Calculations on 1T-nickel ditelluride (P3̄m1, no. 164) (-1% uniaxial strain along [0001]) with DFT (LDA) yield a lowest Γ-point phonon frequency excluding acoustic modes (imaginary reported as negative) of 87.93 cm^-1.
With PET-OMat-S (machine-learned potential), we obtain for CoFeN₂ (P4̄m2, no. 115) (+2.4% biaxial strain in the (001) plane) a lowest Γ-point phonon frequency excluding acoustic modes (imaginary reported as negative) of 128.7 cm^-1.
With PET-OMat-S (machine-learned potential), we obtain for TeMoN₃F₃ (Cm, no. 8) a lowest Γ-point phonon frequency excluding acoustic modes (imaginary reported as negative) of 23.78 cm^-1.
With PET-OMAD-S (machine-learned potential), we obtain for CsSb2 (Fd-3m) a lowest Γ-point phonon frequency excluding acoustic modes (imaginary reported as negative) of 24.83 cm^-1.
With MACE-MPA-0 (machine-learned potential), we obtain for Fe₃PtNi₄ (P4/mmm, no. 123) a lowest Γ-point phonon frequency excluding acoustic modes (imaginary reported as negative) of 103.3 cm^-1.
With DFT-PBE, we obtain for Al₂O₃ (alumina) (R3m, no. 160) (+0.8% uniaxial strain along [0001]) a lowest Γ-point phonon frequency excluding acoustic modes (imaginary reported as negative) of 217.7 cm^-1, a direction-averaged optical dielectric constant of 3.284, a n_avg (long-wavelength limit, mean over directions) of 1.812 and a signed birefringence (n_ε − n_ω) of -0.030. Experimentally, unstrained Al2O3 (phase not stated) has an electronic permittivity of 3.13 (square of refractive index) and a size of the birefringence of 0.008. Experimentally, unstrained Al2O3 (sapphire, R-3c) has a refractive index of 1.762 (mean index).
Calculations on InGaPSb (P3m1) with DFT (LDA) yield a lowest Γ-point phonon frequency excluding acoustic modes (imaginary reported as negative) of 35.28 cm^-1.
With SevenNet-0 (machine-learned potential), we obtain for cubic strontium hafnate a lowest Γ-point phonon frequency excluding acoustic modes (imaginary reported as negative) of -29.06 cm^-1.